First-principles data

| Formula | Symmetry | Case | Functional | O vacancy's donor level below the conduction-band bottom [eV] | Defect's deepest level, from the nearer band edge [eV] | Defect's acceptor level, above the valence-band top [eV] |
|---|---|---|---|---|---|---|
| Y3ScO6 | R-3 | O vacancy (V_O) | r2SCAN, against HSE06's band edges | 1.98 | 3.07 | 5.65 |